Simulation summary

crystal, system, functional, remark, result
"initially bare Al(111), then modified (added F: 3.6 per nm²)", "recoil ejection of AlF from the surface, kick along the outward normal to the group AlF as a whole, which has 3 Al-Al and 2 Al-F bonds to the surface and whose Al lies 1.57 Å below the highest atom, 0.83 nm² cell at 0 K, one trajectory after a recoil of 5.645 eV", r2SCAN molecular dynamics, -, "max atomic displacement (slab atoms, at the time of AlF escape) 1.54 Å"
"Si0.5Ge0.5(100)-(2×1), with one H on each dimer atom, then modified (added HF: 4.9 per nm²)", "recoil ejection of GeH2SiF3 from the surface, kick along the outward normal to the group GeH2SiF3 as a whole, which has 1 Ge-Si bond to the surface and whose Ge lies 1.66 Å below the highest atom, 1.22 nm² cell at 0 K, one trajectory after a recoil of 4.507 eV", r2SCAN molecular dynamics, "may be off, as the trajectory didn't conserve energy well", "max atomic displacement (slab atoms, at the time of GeH₂SiF₃ escape) 0.76 Å"
initially clean Cu(111) surface with O at a coverage of 9.1 × 10¹⁴ cm⁻², "recoil ejection of CuO from the surface, single trajectory, E_recoil = 11.09 eV, whole-group kick of CuO (shared ligands counted) outward along the normal, 6 Cu-Cu + 1 Cu-O + 2 O-Cu anchoring bonds, Cu depth 0.75 Å below the highest atom, 0.66 nm² cell at 0 K", r2SCAN molecular dynamics, "may be off, as the trajectory didn't conserve energy well", "max atomic displacement (slab atoms, at the time of CuO escape) 1.29 Å"
"Si(100)-(2×1), with one H on each dimer atom, then modified (H replaced by Br: 5.1 per nm²)", "recoil ejection of SiBr from the surface, kick along the outward normal to the group SiBr as a whole, which has 3 Si-Si bonds to the surface and whose Si lies 2.08 Å below the highest atom, 1.18 nm² cell at 0 K, one trajectory after a recoil of 17.54 eV", r2SCAN molecular dynamics, -, "max atomic displacement (slab atoms, at the time of SiBr escape) 0.49 Å"